elementary step (CH3)3CNH2* ⟶ CH3C(CH2)(CH3)NH2* + H* on a Ru(0001) surface precovered with 2,4-dimethylpentadienyl (C7H11) at 1.3 nm⁻², 1.59 nm² cell, dmpd: 2,4-dimethylpentadienyl by rev-vdW-DF2 (remark: this method missed its lab check on clean surfaces' barriers; the clean surface's cell may differ in width) → energy of the transition state less that on the clean surface, both relative to the gas 0.29 eV